Calculated properties

## Zr3V2Ge3 in P63/mcm
r2SCAN meta-GGA results
magnetization M: 0.00 μB per atom

## Fe7Ge in P4/mmm
r2SCAN meta-GGA results
cell volume per atom: 12.1 Å3/atom

## MgMn2SnO6 in R3
r2SCAN+U results
ρ: 5.35 g/cc
ΔE vs. competing phases: 53 meV per atom

## Y3CuGeSe7 in P63
r2SCAN meta-GGA results
cell volume per atom: 23.5 Å3/atom

## Ti3VC4 in Pm-3m
PBEsol+DMFT at 600 K with a fixed double counting results
magnetic-ion contribution to the states at the poorer edge of the DMFT gap (0 if there is no gap or a wide band sets it): 0.00 %

## Mg2TeS in I-42d
r2SCAN+rVV10 results
calculated minimum vertical gap between the valence and conduction bands: 3.11 eV

## chalcopyrite TlCuSe2
r2SCAN meta-GGA results
ρ: 6.88 g/cc
ΔE vs. competing phases: -1 meV per atom
E_coh: 3.06 eV per atom
N(EF): 0.03 per eV per atom
lab value: density 7.11 g/cm³ (chalcopyrite, low-temperature form)

## Lu4CoGe8 in Pmm2
r2SCAN meta-GGA results
cell volume per atom: 19.0 Å3/atom

## MgTi3N4 in Cmmm
r2SCAN meta-GGA results
magnetization M: 0.00 μB per atom

## Sr3AlO4F in I4/mcm
r2SCAN meta-GGA results
cell volume per atom: 14.1 Å3/atom

## Ni6AlSn in P4/mmm
r2SCAN+DMFT at 600 K with a fixed double counting, paramagnetic results
energy gap from paramagnetic DMFT: 0.0 eV
largest persistent on-site moment along one axis in the paramagnetic DMFT solution: 0.20 Bohr magnetons

## Cu4S3Br in Pmn21, (010) surface
r2SCAN meta-GGA results
surface energy per unit area: 0.33 J m-2